{"formula": "Ge3Hf3N8", "sg": "R3, #146", "xc": "vdW-DF2", "directional harmonic mean hole mass ⟨1/m_h*⟩⁻¹ [m0]": 1.384}
{"formula": "LaLuAl2O6", "sg": "R32, #155", "case": "+2.4% biaxial strain in the (0001) plane, other dimensions held", "xc": "DFT (PBE)", "directional harmonic mean hole mass ⟨1/m_h*⟩⁻¹ [m0]": 0.929, "total energy per atom referenced to zero strain [meV atom⁻¹]": 17.21, "mean in-plane stress (negative in compression) [GPa]": 10.60}
{"formula": "CsRbO", "sg": "F-43m, #216", "case": "-1.5% biaxial strain in the (001) plane", "xc": "r2SCAN meta-GGA", "remark": "doubtful", "directional harmonic mean hole mass ⟨1/m_h*⟩⁻¹ [m0]": 2.530}
{"formula": "ordered Mg0.375Zn0.625O", "sg": "Cm, #8", "case": "-0.75% biaxial strain in the (100) plane", "xc": "DFT-LDA", "directional harmonic mean hole mass ⟨1/m_h*⟩⁻¹ [m0]": 0.678}
{"formula": "In2Ga3P5", "sg": "R3m", "xc": "DFT (PBEsol)", "directional harmonic mean hole mass ⟨1/m_h*⟩⁻¹ [m0]": 0.208}
{"formula": "TiO2(B)", "sg": "C2/m, #12", "case": "+3% biaxial strain in the (001) plane, other dimensions held", "xc": "DFT-LDA", "directional harmonic mean hole mass ⟨1/m_h*⟩⁻¹ [m0]": 4.162, "total energy per atom referenced to zero strain [meV atom⁻¹]": 29.00, "mean in-plane stress (negative in compression) [GPa]": 12.52, "experiment": "unstrained TiO2 (anatase, I41/amd): hole mass 0.8 m_e (298 K)"}
{"formula": "monoclinic Na2CO3", "case": "-1.5% biaxial strain in the (001) plane", "xc": "r2SCAN meta-GGA", "remark": "doubtful", "directional harmonic mean hole mass ⟨1/m_h*⟩⁻¹ [m0]": 2.799}
{"formula": "CsAlSeTe", "sg": "Fmmm", "xc": "DFT (PBE)", "directional harmonic mean hole mass ⟨1/m_h*⟩⁻¹ [m0]": 0.591}